Simulation summary

Li2MgHgF6 in R3 was studied in DFT-HSE06, where its effective mass of electrons equals 0.63 m0.
ilmenite-type CaPbO₃ in R3̄ was studied in DFT-PBEsol, where its effective mass of electrons equals 0.35 m0.
Within mTASK, trigonal B₂Al₄P₅As in P3m1 is found to have an effective mass of electrons of 0.21 m0.
Within MGGAC, MgZnSe2 in R3m is found to have an effective mass of electrons of 0.20 m0.